DFT results

crystal; symmetry; functional; atomic volume [Å^3/atom]
SrCuHfO4; I4mm; MACE-MPA-0 (machine-learned potential); 12.7